Simulation summary

r2SCAN meta-GGA run on Ru2Co2NiAl5 (010) surface (space group No. 38), 4.1-Å-thick slab finished: average nearest-neighbour interatomic distance = 2.459 Å, slab thickness between the outermost nuclei = 2.781 Å, smallest interatomic separation = 2.391 Å
r2SCAN meta-GGA run on Y3Pt2Ni (110) surface (space group No. 123), 12.1-Å-thick slab finished: average nearest-neighbour interatomic distance = 2.854 Å, slab thickness between the outermost nuclei = 9.926 Å, smallest interatomic separation = 2.681 Å
r2SCAN meta-GGA run on MgCuAs (11-20) surface (space group No. 156), 8.2-Å-thick slab finished: average nearest-neighbour interatomic distance = 2.472 Å, slab thickness between the outermost nuclei = 6.705 Å, smallest interatomic separation = 2.351 Å
GGA-PBEsol run on La2AuGe, film with its surfaces parallel to the (110) planes, approximately 10 Å thick, indexed in the ordered unit cell, with Lu on the outermost La sites finished: average nearest-neighbour interatomic distance = 2.971 Å, thickness d from the bottommost to the topmost atom = 7.479 Å, distance from a substituent to the closest unsubstituted atom of the slab = 2.799 Å
GGA-PBEsol run on Nb2Mn3Al (10-10) surface (space group No. 194), 4.2-Å-thick slab finished: average nearest-neighbour interatomic distance = 2.368 Å, slab thickness between the outermost nuclei = 3.195 Å, smallest interatomic separation = 2.059 Å
r2SCAN meta-GGA run on MgScGa (001) surface (space group No. 62), 4.1-Å-thick slab finished: average nearest-neighbour interatomic distance = 2.742 Å, slab thickness between the outermost nuclei = 3.528 Å, smallest interatomic separation = 2.698 Å
HSE06 hybrid DFT run on Rb2TeO2F4 (110) surface (space group No. 12), 15.6-Å-thick slab finished: average nearest-neighbour interatomic distance = 2.121 Å, slab thickness between the outermost nuclei = 13.70 Å, smallest interatomic separation = 1.795 Å
GGA-PBEsol run on L12-ordered Au3Cu (311) surface, 4.8-Å-thick slab finished: average nearest-neighbour interatomic distance = 2.580 Å, slab thickness between the outermost nuclei = 3.428 Å, smallest interatomic separation = 2.504 Å
HSE06 hybrid DFT run on CsSnSb (11-20) surface (space group No. 186), 4.5-Å-thick slab finished: average nearest-neighbour interatomic distance = 3.120 Å, slab thickness between the outermost nuclei = 3.471 Å, smallest interatomic separation = 2.783 Å
r2SCAN meta-GGA run on W2B3 (010) surface (space group No. 44), 12.3-Å-thick slab finished: average nearest-neighbour interatomic distance = 1.964 Å, slab thickness between the outermost nuclei = 10.99 Å, smallest interatomic separation = 1.697 Å
HSE06 hybrid DFT run on RbTlI2 (space group R3m), (11-20) surface, 14.7 Å film finished: average nearest-neighbour interatomic distance = 3.458 Å, slab thickness between the outermost nuclei = 12.52 Å, smallest interatomic separation = 3.337 Å
GGA-PBEsol run on HfFeGe (space group I4/mmm), (100) surface, 7.5 Å film finished: average nearest-neighbour interatomic distance = 2.518 Å, slab thickness between the outermost nuclei = 6.134 Å, smallest interatomic separation = 2.428 Å